First-principles data

low-density a-InGaZnO4 model with ρ = 5.24 g·cm⁻³, O atom (bonded to 1 In and 2 Zn; 2.64 Å from the defect) at interstitial H (charge -1; as H on metal; nearest metals In at 1.9 Å, In at 2.1 Å, Ga at 3.1 Å, Zn at 3.3 Å and Zn at 3.5 Å); DFT (r2SCAN) (remark: such values missed their lab check; a learned potential made the glass; usually not the lowest form at this charge); quadrupole coupling C_Q of ¹⁷O 5.01 MHz; field-gradient asymmetry η 0.27